Simulation summary

Task: estimate the r²SCAN+D3(BJ) result for ordered Ta0.5Nb0.5I3Br in C2 (-0.75% axial strain in the [010] direction) (remark: doubtful).
Answer: directionally averaged hole effective mass (harmonic mean) 0.716 m_e

Task: estimate the r²SCAN+SOC result for AlH5Li2 in P4/mmm.
Answer: calculated direct band gap 2.652 eV

Q: What does LDA give for AgCo2Ir2Ni in Amm2 (FM configuration)?
A: The maximum spin magnetic moment on a single atom is 1.545 Bohr magnetons.

Task: estimate the PBEsol result for ordered In2.5Al0.5N2P in P3m1.
Answer: V/N 17.5 Å³/atom